Computed values

Formula & Space group & System & Method & Remark & Result \\
\hline
(0001) surface of ruthenium with every fcc hollow occupied by one hydrogen atom & - & C atom (in a molecule with no bond to the surface; bonded to H, O and C) of intact adsorbed benzaldehyde, areal coverage of 0.99 per square nanometer & r2SCAN ΔSCF on r2SCAN+rVV10 geometries & its lab check passed, but had no case like this; a charge-transfer final state, so the main line may lie higher & C 1s BE (vs. E$_{F}$, one-point calibration to experiment) 285.71 eV \\
monoclinic zirconium dioxide & P2$_{1}$/c, monoclinic & point defect Ir$_{Zr}$, charge -3, atom: Zr with 7 O at 2.09 to 2.29 Å and 1 Ir at 2.68 Å, 2.7 Å from the defect & HSE06 ΔSCF on r2SCAN geometries & such values missed their lab check, which had only other elements & binding-energy shift of the Zr 3d photoemission peak from its position in the defect-free material -1.28 eV \\
Al$_{2}$AsSb & P-4m2, tetragonal & point defect Cl$_{i}$, ordered phase of the alloy & DD-RSH-CAM & - & distance between Cl and its nearest neighbor Al in the +1 charge state 2.25 Å; distance between Cl and its nearest neighbor Al in the -1 charge state 2.44 Å \\
MgO$_{2}$Zn & Pmc2$_{1}$, orthorhombic & point defect P$_{Zn}$, ordered phase of the alloy & HSE & this charge state isn't settled & distance between P and its nearest neighbor O in the +3 charge state 1.56 Å; P dopant offset from the lattice site at q = +3 0.06 Å; distance between P and its nearest neighbor O in the +1 charge state 1.65 Å; P dopant offset from the lattice site at q = +1 0.10 Å \\
tetragonal (P42/nmc) HfO2 with Sc on 3.12% of the cation sites and P on 3.12% of the cation sites & - & stress-free, one quasi-random Hf30ScPO64 cell & HSE & the same calculation in r2SCAN+rVV10 missed its lab check; the tetragonal cell is distorted, and is tetragonal only on average; the cell is held, and may deform if free; linear only in small fields & tr(ε^S)/3 (static, relative) 38.6; smallest eigenvalue of the static ε$_{r}$ tensor at zero strain change 21.4; intermediate principal clamped static permittivity ε^S 44.6; highest principal component of the static clamped-strain permittivity 49.9 \\
attack of aqueous F⁻, accompanied by NH$_{4}$⁺, on SiCN (modeled by the Si(CH$_{3}$)$_{3}$-NHSiH$_{3}$ cluster) with rupture of the Si–N bond & - & associative route in 1 M pre-associated etchant with 3 extra explicit solvent waters & ωB97M-V/C-PCM//B3LYP-D4 & this method missed its lab check; ωB97M-V's Si-N barriers are far below those from measured etch rates & Gibbs energy of activation at 25 °C taken as the largest increase from the reactants or any preceding minimum 85.1 kJ mol⁻¹; log10 of the reaction rate per bond in 1/s from the Eyring equation at 25 °C with the preassociated etchant complex at 1 M -2.1 \\
the reaction TiBr4* + SiCl3* → TiBr3* + SiBrCl3* on Si/Ti-terminated C54-TiSi2(131) (axes a < b < c) & - & - & rev-vdW-DF2 & further bonds break past the saddle & transition-state Br–Si distance for the bond being formed 2.66 Å; absolute value of the transition-state imaginary frequency, frozen slab 51 cm⁻¹; Q$_{ads}$^TS (Bader, net) -1.44 e; zero-point vibrational energy correction to the forward reaction barrier -0.01 eV \\
clean (111) surface of rhodium & - & Al atom (bonded to 3 N, and to 3 Rh of the surface) of intact adsorbed Al(NMe2)3, areal coverage of 1.01 per square nanometer & RPBE ΔSCF on r2SCAN+rVV10 geometries & not checked against measurements & core-level Al 2p3/2 binding-energy shift (relative to Al bonded to 3 N in gaseous Al(NMe2)3, after adding the adsorbate-free surface's work function) -0.26 eV \\
GaAs (F-43m) with Sn on 6.25% of the As sites (1.4×10²¹ cm⁻³) & - & periodic array of neutral dopants, at the undoped r2SCAN lattice, no spin-orbit coupling & r²SCAN & not checked against measurements & L-valley energy relative to the conduction band minimum in the undoped host 0.411 eV; Δ(E$_{L}$ − E$_{c}$) of the L conduction valley on doping -0.044 eV \\
near-interface V_Ga, fully strained (pseudomorphic) Al$_{0.5}$Ga$_{0.5}$N on GaN(0001) & - & Ga-polar (0001) GaN/Al$_{0.5}$Ga$_{0.5}$N interface 1, 1.6 Å into the Al$_{0.5}$Ga$_{0.5}$N, site with 4 N bonds & HSE & one site in one model; this method missed its lab check & one third of the trace of the 14N hyperfine tensor A, atom with the most spin, charge state 0 10.3 MHz \\
amorphous indium gallium oxide with an atomic In:Ga ratio of 1:1 & - & 108 O atoms, defect-free, melt-quenched sample 6 & LAK on r2SCAN geometries & such values missed their lab check; a learned potential made the glass & avg. ¹⁷O QCC magnitude (C_Q, all sites) 3.66 MHz; site-averaged magnitude of the ¹⁷O NMR quadrupolar coupling C_Q (74 sites with 3 metal atoms in the first coordination shell) 4.27 MHz; site-averaged magnitude of the ¹⁷O NMR quadrupolar coupling C_Q (34 sites with 4 metal atoms in the first coordination shell) 2.32 MHz \\
clean (0001) surface of cobalt & - & surface Co atom (bonded to 9 Co, and to C of the adsorbate; level with the adsorbate-free surface's top heavy atom) beside intact adsorbed RuCp2, areal coverage of 1.19 per square nanometer & r2SCAN on r2SCAN+rVV10 geometries & partly dissociated, with a bond stretched by over 18%; at best metastable, as a reacted form is lower & ground-state q$_{Bader}$(Co) 0.09 e; Bader charge on Co in the core-hole state, including the charge of the hole -0.02 e; Co local magnetic moment (spin part, ground state) 1.83 Bohr magnetons; Co local spin moment in the core-ionized state 0.46 Bohr magnetons \\